[ωB97M-V//ωB97X-D3(BJ)] dissociation of gaseous FeF(CO)₂⁺ into Fe(CO)₂ and F⁺ (remark: not checked against measurements; the double hybrid and the other functionals disagree): 0 K dissociation energy = 15.06 eV
[RPBE//r2SCAN+rVV10] initially bare Si0.5Ge0.5(100), with buckled dimers (p(2×2)), after adsorbing 6.5 HF per nm², removal of one surface atom as GeH2(g), 1.23 nm² cell (remark: not checked against measurements; a rebuilt layer, which a real surface needn't reach; an upper bound; one random arrangement of the alloy): lowest removal energy found among the sites, with any ligands supplied by the surface = 1.93 eV
[scalar-relativistic r2SCAN] an isolated pair of neutral In and Te atoms, lowest electronic state found, the interaction energy over the bare nuclei's repulsion (remark: not checked against measurements): screening function Φ(R = 0.35 Å) = 0.0895, screening function Φ(R = 0.4 Å) = 0.0713, screening function Φ(R = 0.45 Å) = 0.0583, screening function Φ(R = 0.5 Å) = 0.0481, screening function Φ(R = 0.6 Å) = 0.0328, screening function Φ(R = 0.7 Å) = 0.0223
[one-shot HSE06 on r2SCAN+rVV10 orbitals and geometries] isolated HfO₂(110) slab of 5 cation layers cleaved from the bulk polar orthorhombic Pmn21 phase, indexed on a 3.4 × 5.1 × 3.8 Å cell, with 1 HF taken up on each face per 47 Å² cell (remark: this method missed its lab check; sensitive to the arrangement of H; the k-mesh can miss a band edge): IE from the bulk valence band edge (two-face mean) = 8.44 eV
[ωB97M-V/SMD//B3LYP-D4] the first transition state in the aqueous cleavage of the Ge-Ge bond of GeH2F-GeH3 (a cluster model of germanium) by F⁻, 3 further explicit waters, etchant at 1 mol/L, direct path with no adduct; at this point: Ge-F forms, Ge-O forms and Ge-Ge breaks: Wiberg bond index (WBI) for the Ge-Ge bond to the departing group = 0.20, IAO partial charge of the central Ge = 1.21 e, q_IAO(leaving Ge) = -0.37 e
[HSE06 (relaxed in HSE06)] V_O in a-InGaZnO₄ (cooling rate 270 K/ps), mean over samples (remark: a learned potential made the glass; not checked against measurements): macroscopic migration barrier, highest saddle on the easiest long-range path minus deepest-site energy, q = +2 = 1.46 eV
[binary-encounter-Bethe (BEB) theory on Hartree-Fock orbitals with an ωB97M-V threshold] gaseous PMe2(NHtBu), name: (tert-butylamino)dimethylphosphine (remark: not checked against measurements): total electron ionization (EI) cross-section maximum = 22.1 Å², position of the maximum in the electron ionisation cross-section = 73 eV
[RPBE on rescaled r2SCAN geometries] Al (Fm3̄m), cleavage fracture on (100) planes, cut between atomic planes 1.99 Å apart (remark: not checked against measurements): Griffith work of fracture after relaxation in a 1×1 in-plane cell (both fracture surfaces together) = 1.728 J m⁻², unrelaxed cleavage energy (total for both faces) = 1.729 J m⁻², maximum traction under rigid separation (estimated at the r2SCAN peak-traction opening) = 12.3 GPa
[harmonic transition-state theory on optB88-vdW//rev-vdW-DF2] the reaction Al(C2H5)I* → Al(C2H5)* + I* on Al-terminated Al3Ti(110) (remark: the same calculation in rev-vdW-DF2 missed its lab check on barriers): log10(k_f/s⁻¹) at 200 °C = 11.7, log10(k_f/s⁻¹) at 300 °C = 11.8, log10(k_f/s⁻¹) at 400 °C = 11.9, base-10 logarithm of the per-site reverse rate constant in s⁻¹ at 300 °C and unit coverages = 12.6
[PBEsol] polar orthorhombic (Pca21) ZrO2 with Be on 6.25% of the cation sites and compensating vacancies on 3.12% of the O sites, stress-free, one quasi-random Zr30Be2O62 cell, lowest unconstrained path found for polarization reversal in 32 formula units (remark: not checked against measurements): switching barrier E_b = 43.8 meV per formula unit
[r2SCAN+rVV10//rev-vdW-DF2] an adlayer of HCOO on Mo(321), 1.11 nm² cell: average formation energy per adsorbate at a coverage of 10.8 nm⁻², relative to gas-phase H₂O, CH₄ and H₂ = 0.70 eV, average formation energy per adsorbate at a coverage of 11.7 nm⁻², relative to gas-phase H₂O, CH₄ and H₂ = 0.88 eV
[ωB97M(2)//PBE0-D3(BJ)] gas-phase reaction SbH2(nPr) → SbH2 + nPr: BDE_298 = 234.9 kJ mol⁻¹
[HSE06 on r2SCAN geometries] amorphous oxide with a metal composition of In:Ga:Zn = 5:1:6, O atom (bonded to 2 In and 2 Zn at 2.04 to 2.20 Å), defect-free, quenched sample 2 (remark: such values missed their lab check; a learned potential made the glass; the sign means little, as η is near 1): ¹⁷O NMR quadrupolar coupling parameter C_Q = -4.03 MHz
[HSE06] interstitial O in a stack of monoclinic HfO2(010) between W(110) electrodes with 5.6 more O per nm², 9.7 Å from the electrode's outer plane at interface 1, in the monoclinic HfO2, 9.4×10¹³ per cm² (remark: one site in one model): q at E_F of the electrode = -2 e, Bader charge transfer from defect to electrode, in electrons gained by the electrode = -0.83, length of the shortest bond formed by the O atom, with Hf = 2.07 Å, Q_Bader(O) = -1.34 e
[ωB97M-V//r2SCAN+rVV10] amorphous Si₃N₄ surface with 4.3 NH₂ nm⁻² and 4.3 NH nm⁻², reaction N-H* + Hf(NMe2)4 → N-Hf(NMe2)3* + HNMe2 (Hf(NMe2)4 = tetrakis(dimethylamido)hafnium) at a full inhibitor layer of trichloro(propyl)silane (bound by Si(nPr)Cl3 + H* → SiC3H7Cl2* + HCl; 2.6 per nm²), less one molecule per cell,, 1.16 nm² cell (remark: not checked against measurements; its edge-sharing tetrahedra may be unusually reactive; one patch of a glass that a learned potential made; the slab has a lower form): E_TS relative to the separated reactants = 0.31 eV, ΔE‡ (from the adsorbed state) = 1.03 eV, E_TS(inhibited) − E_TS(uninhibited), each at its best site = 1.30 eV, reaction energy from the separated reactants to the adsorbed products = -0.27 eV, net reaction energy with reactants and products at infinite separation = -0.10 eV
[r2SCAN+rVV10] perovskite cell of 4 SrTiO₃ units with co-substitution of 1 Sr by La and 1 Ti by Al, lowest arrangement found, (111) film at -2% biaxial strain, space group P1 (remark: not checked against measurements; for one orientation of the dopants): mean bond distance around Sr = 2.680 Å, shortest Sr bond length = 2.553 Å, effective coordination number of Sr = 11.1, maximum displacement of strontium atoms from their ideal sites = 0.08 Å, mean bond distance around La = 2.636 Å, shortest La bond length = 2.508 Å